First-principles data

When LaFeO3 (orthorhombic perovskite, Pnma) is measured, the saturation moment per atom is 0.0088 μB (single crystal, in a saturating field, weak ferromagnetic moment of canted antiferromagnet). When LaFeO3 (R-3c) is calculated with DFT (PBEsol), the net spin moment is 0.59 μB per atom.

When Ti$_2$FePtNi$_4$Pd$_4$ (P1, #1) is calculated with r2SCAN meta-GGA, the net spin moment is 0.43 μB per atom.

When V$_3$Nb$_3$Ge$_2$Si (P$\bar{6}$2m, #189) (at 20 gigapascals) is calculated with DFT (PBEsol), the net spin moment is 0.11 μB per atom.

We ran r2SCAN meta-GGA on Fe$_5$Al$_6$ (Immm, #71) ((010)-plane biaxial strain: +1%) and found that its net spin moment is 0.70 μB per atom.

We ran HSE06 hybrid DFT on CsRbNiBr5 (Imm2) and found that its net spin moment is 0.12 μB per atom.

We ran DFT (PBEsol) on YMnFeGe$_2$ (I$\bar{4}$m2, #119) and found that its net spin moment is 0.59 μB per atom.

We ran r2SCAN+rVV10 on Cr$_2$OSBr$_2$ (Pmmn, #59) (at 1 gigapascals) and found that its net spin moment is 1.00 μB per atom.

When Mo$_2$Mn (I4/mmm, #139) (lattice parameters set to Nb$_2$Mn values) is calculated with OFR2, the net spin moment is 0.60 μB per atom.

We ran WC on silver ferrite (P6$_3$/mmc, #194) (ferromagnetic alignment) and found that its net spin moment is 0.26 μB per atom.

We ran DFT (PBEsol) on NbVZr$_2$Ti$_4$As$_4$ (Amm2, #38) and found that its net spin moment is 0.10 μB per atom.

We ran r2SCAN meta-GGA on Mo$_2$IrO$_6$ (P$\bar{3}$m1, #164) (at 2.5 gigapascals) (remark: not the ground state) and found that its net spin moment is 0.44 μB per atom.

When Fe$_2$Co$_7$Pt$_3$ (Cm, #8) (lattice parameters set to Fe$_2$Co$_7$Ni$_3$ values) is calculated with HSE06 hybrid DFT, the net spin moment is 1.67 μB per atom.